First-principles data

compound, system, method, remark, result
amorphous SiO2 with 4.1 OH per nm², "bis(ethylbenzene)molybdenum adsorbed on a full inhibitor layer of acetic acid (bound by AcOH + OH* → C2H3O2* + H2O; 3.4 per nm²), less one molecule per cell,, 1.45 nm² cell, gas at 10 Pa", transition-state theory on rev-vdW-DF2//r²SCAN+rVV10, not checked against measurements; a structure isn't fully relaxed; one patch of a glass that a learned potential made; the slab has a lower form; with estimated vibrations, "log10 of the equilibrium site occupancy (fraction of sites) by the intact molecule at 250 °C, neglecting reactions -9.9"
"amorphous Si₃N₄ film surface with NH₂ and NH site densities of 4.3 and 4.3 nm⁻², respectively", "MoO2Cl2 adsorbed on a full inhibitor layer of butyltrihydroxysilane (bound by Si(nBu)(OH)3 + NH2* → SiC4H11O3* + NH3; 3.4 per nm²), 1.16 nm² cell, gas at 10 Pa", transition-state theory on rev-vdW-DF2//r²SCAN+rVV10, not checked against measurements; one patch of a glass that a learned potential made; the slab has a lower form; with estimated vibrations, "log10 of the equilibrium site occupancy (fraction of sites) by the intact molecule at 400 °C, neglecting reactions -11.4"
clean TiN(100), "MoOCl4 adsorbed on a full inhibitor layer of butanethiol (bound by BuSH → C4H9S* + ½ H2; 5.6 per nm²), less one molecule per cell,, 1.78 nm² cell, gas at 10 Pa", transition-state theory on r²SCAN+rVV10, "not checked against measurements; it binds more strongly between the inhibitors; rates may be too high at low temperature; the adsorbed precursor is ionized, so this holds only at about one per cell; the reference layer relaxed to a lower form; with estimated vibrations", "log10 of the equilibrium site occupancy (fraction of sites) by the intact molecule at 400 °C, neglecting reactions -3.5"
clean ruthenium (0001) surface, "bis(ethylcyclopentadienyl)ruthenium adsorbed on a full inhibitor layer of C6H6 (bound by C6H6 → C6H6*; 2.5 per nm²), less one molecule per cell,, 1.57 nm² cell, gas at 10 Pa", transition-state theory on optB88-vdW//r²SCAN+rVV10, not checked against measurements; with estimated vibrations, "log10 of the equilibrium site occupancy (fraction of sites) by the intact molecule at 250 °C, neglecting reactions -5.4"
clean tungsten (110) surface, "HfCl4 adsorbed on a full inhibitor layer of (dimethylamino)dimethyl(octyl)silane (bound by SiMe2(nOct)(NMe2) → SiC11H26N* + CH3*; 1.3 per nm²), 1.48 nm² cell, gas at 10 Pa", transition-state theory on optB88-vdW//r²SCAN+rVV10, not checked against measurements; it binds more strongly between the inhibitors; rates may be too high at low temperature; with estimated vibrations, "log10 of the equilibrium site occupancy (fraction of sites) by the intact molecule at 250 °C, neglecting reactions -6.2"
amorphous Al₂O₃ with 7.2 OH/nm², "bis(ethylcyclopentadienyl)ruthenium adsorbed on a full inhibitor layer of bis(dimethylamino)dimethylsilane (bound by SiMe2(NMe2)2 + H* → SiC4H12N* + C2H7N; 1.8 per nm²), less one molecule per cell,, 1.11 nm² cell, gas at 10 Pa", transition-state theory on rev-vdW-DF2//r²SCAN+rVV10, not checked against measurements; one patch of a glass that a learned potential made; the slab has a lower form; with estimated vibrations, "log10 of the equilibrium site occupancy (fraction of sites) by the intact molecule at 250 °C, neglecting reactions -5.0"
amorphous HfO2 with 6.7 OH per nm², "(cyclopentadienyl)tris(dimethylamido)hafnium adsorbed on a full inhibitor layer of butyl(dimethylamino)dimethylsilane (bound by SiMe2(nBu)(NMe2) + H* → SiC6H15* + C2H7N; 2.5 per nm²), less one molecule per cell,, 1.19 nm² cell, gas at 10 Pa", transition-state theory on ωB97M-V//r²SCAN+rVV10, not checked against measurements; one patch of a glass that a learned potential made; with estimated vibrations, "log10 of the equilibrium site occupancy (fraction of sites) by the intact molecule at 250 °C, neglecting reactions -5.6"